According to r²SCAN+rVV10, the reaction C2H2(g) → C2H2* (addition to dangling bonds; one C atom bonds to each site) at two top atoms that surface each other across a trough (bare Si and bare C) on otherwise H-covered 4H-SiC(11-20) (1.07 nm² cell) has a C-Si bond length of the newly formed bond in the product of 1.87 angstrom and a C-C internuclear distance across the new bond in the optimized product structure of 1.51 angstrom.

At the r²SCAN+rVV10 level, the ligand transfer F* + In(CH3)3 → CH3* + InF(CH3)2, which hands CH3 to a top Si atom (originally bonded to 3 O and 1 F) on α-cristobalite SiO2(101) with 4.9 F per nm² (1.63 nm² cell) shows a length of the newly formed C-Si bond in the product of 1.83 angstrom.

At the r²SCAN+rVV10 level, the reaction C2H4(g) → C2H4* (addition to dangling bonds; one C atom bonds to each site) at two neighbouring rebonded atoms at a step's foot (bare Si and bare Si) on otherwise H-terminated Si(001)-(2×1) with rebonded SB steps (A = 4.73 nm² per surface cell) shows a bond length d_C–Si in the reaction product (shorter of two new bonds) of 1.94 angstrom and an interatomic distance of the longer of the two new C-Si bonds after the reaction of 1.95 angstrom.